At the DFT-r2SCAN level, 119Sn Mössbauer spectroscopy of Sn<sub>2</sub>Au<sub>2</sub>Ca (space group P4/nmm) shows a site-averaged isomer shift δ<sub>IS</sub> (CaSnO<sub>3</sub> or SnO<sub>2</sub> reference) of 1.98 mm/s.
At the DFT-r2SCAN level, 119Sn Mössbauer spectroscopy of Sn<sub>2</sub>Pd<sub>2</sub>TaY (space group Pmn2<sub>1</sub>) shows a site-averaged isomer shift δ<sub>IS</sub> (CaSnO<sub>3</sub> or SnO<sub>2</sub> reference) of 1.58 mm/s.
According to r2SCAN+rVV10, 119Sn Mössbauer spectroscopy of Sn<sub>3</sub>HgSbAs (space group P2<sub>1</sub>/m) has a site-averaged isomer shift δ<sub>IS</sub> (CaSnO<sub>3</sub> or SnO<sub>2</sub> reference) of 2.65 mm/s.
According to DFT-r2SCAN, 119Sn Mössbauer spectroscopy of SnNi<sub>2</sub>Dy<sub>6</sub> (space group Immm) has a site-averaged isomer shift δ<sub>IS</sub> (CaSnO<sub>3</sub> or SnO<sub>2</sub> reference) of 1.80 mm/s.